DFT results

Pt5Ge (110) in C2/m, 8.9 Å film; HSE06 hybrid DFT; theoretical band gap 0.00 eV
Al3NP2 in P3m1, neutral vacant P site (Va_P) (site 1 of 4), 48-atom cell; DFT-LDA (remark: doubtful); net spin moment of the cell 0.076 μB; largest spin moment on one atom 0.005 μB
La2Au3Cu in Pmm2, neutral La-on-Au antisite defect (La_Au) (next to 3 Au), 24-atom cell; r2SCAN+SOC; density of states within about 0.4 eV of the Fermi level 0.705 states/eV per atom
PtS2Cl2 in C2/m, sheet, 4 layers; TASK; ionization energy 7.14 eV
Zr5InPb3 in P63/mcm, Cd substituting for In, 1 in 4; DFT (PBEsol); density of states within about 0.4 eV of the Fermi level 0.698 states/eV per atom
CoSn2 in I4/mcm; PBEsol+DMFT; largest lasting moment of a d shell in the paramagnet 0.174 μB; largest instantaneous moment of a d shell 1.392 μB
BaPbF6 in R-3m; TASK (remark: doubtful); theoretical widest gap near the Fermi level 5.301 eV
MgCd5S6 in R3, Sb substituting for S (site 4 of 4), 4.17% Sb; r2SCAN+rVV10; net spin moment of the cell 1 μB; largest spin moment on one atom 0.299 μB
La2CoPdC in P4/mmm, Zn replacing Pd (Zn_Pd), 1 in 6; AM05 (remark: doubtful: it includes the strain energy of another functional's geometry); substitution energy 0.80 eV
Cs2PdTe2 in Pbam, Ga substituting for Pd, 1 in 8; HSE06 hybrid DFT; theoretical widest gap near the Fermi level 1.579 eV; theoretical gap between filled and empty levels 0.000 eV
Sc3As2S, (10-10) film, about 10 Å thick ({211} on the underlying cubic axes), with Bi for the outermost Sc; DFT (PBEsol) (remark: doubtful); work function 4.27 eV
TiVO4 in I41md; r2SCAN meta-GGA; density of states within about 0.4 eV of the Fermi level 0.262 states/eV per atom; spin polarisation near the Fermi level 99.68 %; largest spin moment on one atom 0.881 μB
ZrRhAu (100) in I4mm, 8.5 Å film; WC; density of states within about 0.2 eV of the Fermi level 0.625 states/eV per atom
Ta10BiSb in C2/m; SevenNet-l3i5 (machine-learned potential) (remark: doubtful: it relaxed to a cell whose proportions differ from the given one's by over 8%); shear modulus (Hill average) 21.48 GPa; Young's modulus (Hill average) 61.98 GPa; highest zone-centre vibration of the computed cell 192.8 cm⁻¹; energy of mixing from Ta5Bi and Ta5Sb in the Cmmm structure 2.826 meV/atom; Poisson's ratio (Hill average) 0.443; longitudinal speed of sound in a polycrystal 3.660 km/s
Sc2C3N6 in C2/m; DFT (PBEsol); transverse speed of sound in a polycrystal 4.408 km/s; elastic Debye temperature 664.5 K
Hf2TaS4Se2 in P-3m1, P substituting for S (site 2 of 2), 1 in 16; DFT-LDA (remark: doubtful: it includes the strain energy of another functional's geometry); substitution energy 2.56 eV